Simulation summary

crystal, space group, system, method, remark, result
monoclinic SiGe5N8, Pm, -, PW91, -, computed widest gap near the Fermi level 2.286 eV; computed gap between filled and empty levels 2.286 eV
Mg3Sb2, P-3m1, "In substituting for Mg (7-fold site), 1 in 18", PET-MAD-S 1.6 (machine-learned potential), -, substitution energy 0.97 eV
cubic Li3TlSe3, Pm-3m, -, revPBE, doubtful, density of states within about 0.4 eV of the Fermi level 0.275 states/eV per atom
orthorhombic Pd3Ag2CuSn2, Pmm2, -, r²SCAN, -, energy of formation -0.22 eV/atom